ordered Zr0.5Ti0.5S2 in No. 2; HSE06+D3; volume: 21.3 Å³ per atom
Fr3KCl4 in Cmmm; DFT (r2SCAN); shear modulus (Hill average): 6.34 GPa; Young's modulus (Hill average): 16.61 GPa; Poisson's ratio (Hill average): 0.311; longitudinal speed of sound in a polycrystal: 2.344 km/s; transverse speed of sound in a polycrystal: 1.229 km/s; elastic Debye temperature: 117.7 K
wolframite-type ScTaO4 in P2/c, Zn substituting for Sc, 1 in 4; DFT (r2SCAN); net spin moment of the cell: 1 μB; largest spin moment on one atom: 0.124 μB
TaReSi in No. 157, Nb atom occupying a Ta lattice site, on 1 of 9 sublattice sites; hybrid DFT (HSE06) (remark: doubtful: the cells may differ in a second way, such as a distortion that only some of them made, so their differences needn't come from the stated change); density of states within about 0.4 eV of the Fermi level: 0.371 states/eV per atom